Computed values

formula  space group  case  functional  remark  relaxation volume for q = +1, EF at the VBM [Å³]  relaxation volume at charge +1, Fermi level at the bottom of the conduction band [Å³]  strain derivative of the defect formation energy, dE_f/dε, for biaxial tension in the (001) plane, q = +1, EF at the VBM [meV/%]  ∂E_form/∂ε for [100] uniaxial loading with free lateral relaxation, tensile strain positive, charge +1, Fermi energy at the VBM [meV/%]
wurtzite AlN  P63mc  Zr on Al's site, in its lowest form at each charge  DFT-HSE06  not checked against measurements  8.4  15.4  -119  -42